Computed values

| formula | symmetry | case | functional | remark | result |
|---|---|---|---|---|---|
| cubic scandium oxide | Ia-3, #206 | F-on-O substitution neighboring an Al-on-Sc substitution (F<sub>O</sub>–Al<sub>Sc</sub>), charge -1, C1 symmetry, atom: the defect's F, with 1 Al, 3 Sc and 3 O as neighbours | r2SCAN | - | largest principal self-force constant with all other atoms frozen 11.9 eV/Å²; on-site IFC (intermediate axis, other atoms fixed) 5.97 eV/Å²; on-site force constant along the softest direction (all other atoms fixed) 4.82 eV/Å² |
| shorted metal-ferroelectric-metal structure of Pca2_1 Hf<sub>0.5</sub>Zr<sub>0.5</sub>O<sub>2</sub>(001) with W(110) as top and bottom electrodes | - | 8 cation planes thick, ordered alloy, bcc W strained to fit the film, abrupt single-domain model, polarization counted from cubic fluorite, with Zr in place of all the outermost cations at its top interface, polarized toward the top interface, at the interface that the polarization points toward | r2SCAN+rVV10 | not checked against measurements | d(outermost film cations–first electrode plane) 2.56 Å; rumpling of the electrode's first atomic plane 0.34 Å; Bader charge per unit area of the electrode half nearer the interface 0.00 e/nm²; average Bader charge of the film's outermost O atoms -1.26 e; furthest extent of the film's oxygen beyond its last cation layer towards the electrode 0.92 Å |
| Zn2SnO4 (P4122) with Ti on 6.25% of the Zn sites (1.5×10²¹ cm⁻³) | - | periodic array of neutral dopants, site beside 6 O, at the undoped r2SCAN lattice, site symmetry 2, no spin-orbit coupling | TASK on r2SCAN geometries | not checked against measurements | height of the Fermi level above the conduction band bottom for rigid-band doping of the pure crystal to the same free-electron density 1.286 eV; density of states at E<sub>F</sub> with the host bands unperturbed and E<sub>F</sub> shifted to give the same electron concentration 2.3e+21 per eV per cm³ |
| SrF2 | Fm-3m | fluorite-type structure, in shear on (111) along [11-2], other stresses relaxed | r2SCAN | - | min. phonon freq. (21% shear strain, small-supercell q-points, excl. Γ acoustic modes, imaginary if < 0) 1.62 THz |
| gaseous TeH(hmds)⁻ | - | doublet, anion of: (bis(trimethylsilyl)amido)hydridotellurium | ωB97X-D3(BJ) | - | Hirshfeld partial charge on tellurium -0.19 e; Hirshfeld charge q of the H atom bonded only to the central Te -0.02 e; ligand charge (Hirshfeld), bis(trimethylsilyl)amide -0.79 e; Hirshfeld atomic spin population of tellurium 0.66; spin population (Hirshfeld) of the terminal hydrogen attached to the central tellurium 0.01; Hirshfeld spin population on the bis(trimethylsilyl)amido ligand 0.34 |
| Al(C<sub>2</sub>H<sub>5</sub>)<sub>3</sub> adsorbed on the F-precovered (9.8 nm⁻²), Al/Ir-terminated IrAl(110) surface | - | 1.02 nm² cell | rev-vdW-DF2 | the surface itself rearranges; an adsorbed state may be short-lived; it may split as it lands; the layer has a lower arrangement that the search missed; the search may have missed a lower arrangement of the layer; may include a further rebuilding of the surface | shortest Al-Ir distance (adsorbate Al, surface Ir) 2.58 Å; shortest Al(adsorbate)–Al(surface) bond length 2.74 Å; shortest C-Ir distance (adsorbate C, surface Ir) 2.27 Å; longest Al–C bond in the adsorbed species 2.38 Å; longest carbon-carbon bond length in the adsorbate 1.54 Å |
| hydroxylated monoclinic HfO<sub>2</sub>(-111) surface carrying 2.3 terminal and 2.3 bridging OH per nm², modified by F substitution of OH at 4.6 per nm² | - | recoil ejection of HfF from the surface, kick along the outward normal to the group HfF as a whole with ligands that it shared with its neighbours, which has 5 Hf-O, 1 Hf-F and 1 F-Hf bonds to the surface and whose Hf lies 1.19 Å below the highest atom, 1.31 nm² cell at 0 K, one trajectory after a recoil of 19.54 eV, the departing fragment being the kicked atoms with any ligands that hung on them, less any that have broken away | r2SCAN molecular dynamics | may be off, as the trajectory didn't conserve energy well | maximum restoring force on the departing fragment 7.34 eV/Å; height of the departing fragment above its starting position at the greatest restoring force 1.01 Å |
| Ta<sub>2</sub>N (ditantalum nitride) | P-3m1, #164 | free-standing [0001] nanowire (d = 0.65 nm), 12 atoms per repeat, as Ta8N4, 300 K, current along the wire | r2SCAN | not checked against measurements; magnetic here, unlike the bulk, perhaps spuriously; another spin state competes; very sensitive to the Fermi level | ballistic quantum conductance at ΔE<sub>F</sub> = -0.2 eV 1.52 G₀; ballistic quantum conductance at ΔE<sub>F</sub> = -0.1 eV 1.21 G₀; ballistic quantum conductance at ΔE<sub>F</sub> = +0.1 eV 1.27 G₀; ballistic quantum conductance at ΔE<sub>F</sub> = +0.2 eV 2.17 G₀ |
| the reaction Co(CO)4(g) + 2 SiH3CH3(g) → CoSi2(s) + 4 CO(g) + 2 H2(g) + 2 CH4(g) | - | - | RPBE//rev-vdW-DF2 | this method missed its lab check, putting depositions too far uphill | electronic energy change of the reaction, ΔE 0.30 eV; Gibbs free energy of reaction at 200 °C and 1 bar partial pressure of each gas -2.61 eV; Gibbs free energy of reaction at 300 °C and 1 bar partial pressure of each gas -3.17 eV; Gibbs free energy of reaction at 400 °C and 1 bar partial pressure of each gas -3.74 eV |
| amorphous In2O3 | - | In atom (neighbours O at 2.13, 2.17, 2.19, 2.22 and 2.33 Å; H at 1.91 Å; nearest metal In at 3.25 Å; 1.91 Å from the defect) at an O vacancy holding one H (charge +1; as H on metal; the missing O was bonded to 4 In; nearest metals In at 2.1 Å, In at 2.1 Å, In at 2.4 Å, In at 2.5 Å and In at 3.5 Å) | LAK on r2SCAN geometries | such values missed their lab check, which had only other elements; a learned potential made the glass | indium-115 quadrupolar coupling C_Q -153 MHz; asymmetry η<sub>Q</sub> of the quadrupole coupling tensor 0.78 |
| pristine anatase TiO<sub>2</sub>(101) | - | surface O atom (bonded to 2 Ti, and to B of the adsorbate; level with the adsorbate-free surface's top heavy atom) beside intact adsorbed BF3, coverage 0.86 per nm² | r2SCAN+rVV10 | - | smallest bond length d(O–Ti) 1.89 Å; d<sub>max</sub>(O–Ti) 2.00 Å; substrate–adsorbate bond distance d(O–B) 1.48 Å |
| the reaction Ru(cymene)(chd)* → Ru(chd)* + cymene* on Ru(10-11) | - | chd: 1,3-cyclohexadiene, cymene: p-cymene | harmonic transition-state theory on rev-vdW-DF2 | this method missed its lab check on barriers; the program warned about an electronic state; the path may rise further; only an estimate, as no saddle converged | lg(k<sub>fwd</sub>/s⁻¹) at 200 °C -1.5; lg(k<sub>fwd</sub>/s⁻¹) at 300 °C 1.0; lg(k<sub>fwd</sub>/s⁻¹) at 400 °C 2.8; log10 of the fraction of gas-phase collisions with the surface that lead to reaction at 300 °C -0.2 |
| (2×1)-reconstructed Si(100) surface with each dimer atom capped by a single F | - | etch step F2(g) → F (on a further Si) + F (on the site's neighbour Si and the site's own Si), with the surface's Si-Si (the named bond) parted (the first reaction of F2 near the Si-Si back bond of (*Si)2(*SiF)SiF; biaxially strained by -2%), 1.14 nm² cell | HSE06-D3(BJ)//r2SCAN+rVV10 | its electronic state is in doubt; its k-points omit Γ, so the gap may be too wide | calculated energy gap E<sub>g</sub> of the thin slab with its surface states at the transition state 1.23 eV |
| bare (111)-oriented Au | - | band of the antisymmetric Si-C stretch of CH3 bonded to Si (mixed with the rock of CH3 bonded to Si; one mode per cell) at the reacting site after the step SiMe3(NMe2) → SiMe3* + NMe2*, 1.2 nm² cell | rev-vdW-DF2 | such values missed their lab check in r2SCAN+rVV10; the real surface's full reconstruction is left out; the product may have lower forms | harmonic frequency 659 cm-1 |
| ZnO (zinc oxide) | - | S-on-O substitution neighboring a Cu-on-Zn substitution (S<sub>O</sub>–Cu<sub>Zn</sub>), charge +2, spin 1/2, about C1 symmetry, nucleus: Cu with 2 O at 1.82 Å, 1 S at 2.18 Å and 2 Zn at 2.59 to 2.72 Å, part of the defect and with the most spin | PBEsol on HSE06 geometries | not checked against measurements | ⁶³Cu quadrupole coupling constant C<sub>Q</sub> -30.1 MHz |
| α-quartz SiO<sub>2</sub>(0001) slab carrying 9.7 geminal silanols per nm², onto which 5.6 HF per nm² were placed | - | one impact of a neutral 50 eV Ar atom, incident along the normal, aimed at a point 0.1 Å from the highest Si atom, on a line that passes 0.63 Å from O 3.1 Å above the top and 0.63 Å from H 2.6 Å above the top, slab at 0 K, at the moment of the greatest force on the projectile | r2SCAN molecular dynamics | one trajectory, not a mean | force on the incident particle 35.6 eV/Å; projectile distance to the closest oxygen atom 1.48 Å; projectile depth d below the host's uppermost atom (d < 0 above it) -4.09 Å |